Computed values

According to HISS, an N vacancy near the interface of h-BN on monolayer MoS2 (1.8 Å into the h-BN from interface 1, at a site bonded to 3 B, Fermi level at the VBM of monolayer MoS2, against N2 molecules) (remark: one site in one model; not converged with the cell's size; not checked against measurements) has a formation energy (charge +1) of 5.42 eV.

According to optB88-vdW//rev-vdW-DF2, SiI* on Mo(110) (remark: the same calculation in rev-vdW-DF2 missed its lab check) has a formation energy (against SiH4(g), HI(g) and H2(g)) of -2.45 eV.

At the RPBE//rev-vdW-DF2 level, COH* on Al-terminated RuAl(100) (remark: the same calculation in rev-vdW-DF2 missed its lab check) shows a formation energy (against CH4(g), H2O(g) and H2(g)) of 3.22 eV.

At the r2SCAN+rVV10//rev-vdW-DF2 level, CHCHCHCCH* on Ru(10-11) (remark: the same calculation in rev-vdW-DF2 missed its lab check) shows a formation energy (against CH4(g) and H2(g)) of 3.93 eV.

At the DD-PBE0 level, Cl_i in a-In-Zn-O (In:Zn = 2:1) (mean over sites, Fermi level at the conduction band minimum, against ½Cl2) (remark: a learned potential made the glass; not checked against measurements) shows a formation energy (charge -1) of -0.71 eV.

At the HISS level, Cl_O in amorphous In-Zn oxide (In:Zn = 5:1) (mean over sites, Fermi level at the conduction band minimum, against ½Cl2 and ½O2) (remark: a learned potential made the glass; not checked against measurements; the sites that gave a value needn't be typical; some sites trap no further electrons; some of its traps are shallow in r2SCAN, and may ionise in a larger cell) shows a formation energy (charge -1) of 3.62 eV.

At the RPBE//rev-vdW-DF2 level, adsorbed CCHCHC on Si-terminated C54-TiSi$_2$(111) (remark: the same calculation in rev-vdW-DF2 missed its lab check; the surface itself rearranges) shows a formation energy (against CH4(g) and H2(g)) of 6.57 eV.

At the r2SCAN+rVV10//rev-vdW-DF2 level, cyclo-C(CH$_2$)CCHCHCH adsorbed on the Al/Sc-terminated Al$_3$Sc(111) surface (remark: the same calculation in rev-vdW-DF2 missed its lab check) shows a formation energy (against CH4(g) and H2(g)) of 6.73 eV.